Calculated properties

Within r2SCAN+rVV10, KAuI2 (I-42m) is found to have a bulk modulus B_0 of 13 GPa.
Within r²SCAN, TiBeSi (P63/mmc) is found to have a formation energy per atom of -0.55 eV per atom.
Within r²SCAN, a (110)-oriented CsCl-type RhGa surface is found to have a surface energy γ of 1.29 J m⁻².
LiCa6Al (Amm2) was studied in r²SCAN, where its ρ_calc equals 1.56 g/cm3 and its cohesive energy (E_coh) equals 2.25 eV per atom.
BaNiCo3O8 (R-3m) was studied in r2SCAN+U, where its calculated VBM–CBM gap equals 0.18 eV.
BaSrLuTaO6 (I-4) was studied in r²SCAN, where its mean atomic volume equals 14.3 Å^3/atom.
gamma′-Pt3Al was studied in GGA-PBE, where its magnetic moment per atom equals 0.00 μ_B/atom.
NaCoF4 (P21/c) was studied in r2SCAN+U, where its magnetic moment per atom equals 0.00 μ_B/atom.
Hf2AsTe2 (R-3m) was studied in r2SCAN+rVV10, where its mean atomic volume equals 25.8 Å^3/atom.
Within r2SCAN+rVV10, Ag2PbCdS4 (Pc) is found to have a formation energy per atom of -0.30 eV per atom.
MgMnNi2 (Fm-3m) was studied in GGA-PBE, where its formation energy per atom equals -0.09 eV per atom.
Ra2BaPoO6 (C2/m) was studied in HSE06, where its calculated smallest direct band-gap energy E_g,dir equals 3.69 eV and its ρ_calc equals 8.03 g/cm3.
Cu7O8 (Fmmm) was studied in r²SCAN (remark: the magnetic order is undecided), where its magnetic moment per atom equals 0.05 μ_B/atom.
Within r²SCAN, NdC4SeI (P-3m1) is found to have a formation energy per atom of -0.83 eV per atom.
Within r²SCAN, Cu3FeSnS5 (Cm) is found to have a magnetic moment per atom of 0.00 μ_B/atom.
zinc-blende cobaltous oxide was studied in PBE+U, where its calculated VBM–CBM gap equals 1.29 eV.